Computed values

hexagonal VB2, Vac_V^{×} defect, 24-atom cell, B-rich by SCAN (remark: doubtful: it includes the strain energy of another functional's geometry) => formation energy 0.27 eV
WZrS4 (space group P-6m2), V_W^{×} defect, 24-atom cell, from the pure elements by PBE+D3(BJ) => formation energy 5.91 eV
ordered Ge0.9Si0.1 (space group Cm), V_Ge^{×} defect (site 7 of 9), 30-atom cell, Si-rich by PET-MAD-S 1.6 (machine-learned potential) => formation energy 2.73 eV
rutile SnO2 (space group P42/mnm), neutral Li interstitial, 24-atom cell, O-rich by SevenNet-0 (machine-learned potential) => formation energy -1.05 eV
GeSi4C (space group P3m1), O_i^{×} defect, 24-atom cell, from the pure elements by r2SCAN => formation energy -3.03 eV
Nb3S4 (space group P63/m), neutral Nb interstitial, 28-atom cell, Nb-rich by PBEsol (remark: doubtful: it includes the strain energy of another functional's geometry) => formation energy 2.03 eV
SnCdSeTe (space group R3m), V_Se^{×} defect, 28-atom cell, from the pure elements by r2SCAN => formation energy 2.19 eV
La2Ti2O7 pyrochlore, V_La^{×} defect, 44-atom cell, from the pure elements by PET-OMat-S (machine-learned potential) => formation energy 11.71 eV
GeSb2Se2Te2 (space group R3m), V_Se^{×} defect (6-fold site), 28-atom cell, from the pure elements by rVV10 => formation energy 1.68 eV
MgZnSe2 (space group R-3m), neutral Mg vacancy, 28-atom cell, from the pure elements by PBEsol => formation energy 3.48 eV
BiSb3S3Te3 (space group Cm), V_S^{×} defect (next to 2 Bi), 30-atom cell, from the pure elements by PBE+D3(BJ) => formation energy 1.40 eV
Sn2GeSi3N8 (space group Pm), neutral N vacancy (site 1 of 8), 28-atom cell, from the pure elements by SevenNet-l3i5 (machine-learned potential) => formation energy 2.88 eV
GeBi3SbSe7 (space group P3m1), Sb_i^{×} defect, 36-atom cell, from the pure elements by PET-MAD-S 1.6 (machine-learned potential) (remark: doubtful: it includes the strain energy of another functional's geometry) => formation energy 2.74 eV
HfTiSi3Ge (space group Cm), V_Ge^{×} defect (next to 4 Hf, 2 Si and 2 Ti), 24-atom cell, from the pure elements by r2SCAN => formation energy 0.79 eV
ordered In0.75Ga0.25Se (space group P3m1), V_Ga^{×} defect (site 2 of 2), 48-atom cell, from the pure elements by PBE+D3(BJ) => formation energy 2.06 eV
HfTiMo2Si4 (space group C2/m), Ti_Mo^{×} defect, 32-atom cell, from the pure elements by r²SCAN+D3(BJ)-ATM (remark: doubtful: it includes the strain energy of another functional's geometry) => formation energy -0.34 eV
HfTaC2 (space group R-3m), Ta_Hf^{×} defect, 28-atom cell, from the pure elements by MACE-MPA-0 (machine-learned potential) => formation energy 0.90 eV
In2GaAl2P5 (space group Cm), Al_i^{×} defect, 30-atom cell, from the pure elements by PBE+D3(BJ) (remark: doubtful: it includes the strain energy of another functional's geometry) => formation energy 3.36 eV
Ge3N4 (space group P31c), neutral Ge vacancy (site 1 of 2), 28-atom cell, N-rich by PET-OMat-S+D3(BJ) (machine-learned potential) => formation energy 8.79 eV
cuprite Cu2O, V_Cu^{×} defect, 24-atom cell, O-rich by SevenNet-l3i5 (machine-learned potential) => formation energy -0.17 eV
GeSi11 (space group Pmm2), V_Si^{×} defect (site 6 of 7), 24-atom cell, Ge-rich by PBE (remark: doubtful: it includes the strain energy of another functional's geometry) => formation energy 3.38 eV
Ge2Si (space group Cm), neutral Ge vacancy (next to 4 Ge), 30-atom cell, Ge-rich by SevenNet-l3i5 (machine-learned potential) => formation energy 1.81 eV
NiAg2Al3 (space group P4/mmm), H_i^{×} defect, 24-atom cell, from the pure elements by PBE => formation energy 1.04 eV
GeSb2Se4 (space group R3m), V_Sb^{×} defect (site 1 of 2), 28-atom cell, from the pure elements by vdW-DF (remark: doubtful: it includes the strain energy of another functional's geometry) => formation energy 0.65 eV
Zr6Co4GeSi5 (space group Cm), Si_i^{×} defect, 48-atom cell, from the pure elements by PBE (remark: doubtful: it includes the strain energy of another functional's geometry) => formation energy 1.52 eV
fluorite-type CoSi2, Co_Si^{×} defect, 24-atom cell, Co-rich by BLYP (remark: doubtful: it includes the strain energy of another functional's geometry) => formation energy 0.00 eV
Cu3Se2 (space group Cm), neutral O interstitial, 30-atom cell, Cu-rich by MACE-MPA-0 (machine-learned potential) => formation energy -0.22 eV
TiPtSe2Te2 (space group Pm), Ti_i^{×} defect, 24-atom cell, from the pure elements by PBE+D3(BJ) => formation energy -0.75 eV
WMoSe2Te2 (space group P3m1), neutral W vacancy, 24-atom cell, from the pure elements by PBE (remark: doubtful: it includes the strain energy of another functional's geometry) => formation energy 3.01 eV
In2Ga2AlP5 (space group Cm), V_P^{×} defect (next to 2 Ga and 2 In), 30-atom cell, from the pure elements by PBE+D3 (remark: doubtful: it includes the strain energy of another functional's geometry) => formation energy 2.50 eV
YTaO4 (space group P21), V_Y^{×} defect, 24-atom cell, from the pure elements by PBE => formation energy 12.11 eV
InGa5N6 (space group P1), V_Ga^{×} defect (site 2 of 5), 24-atom cell, from the pure elements by r2SCAN => formation energy 7.42 eV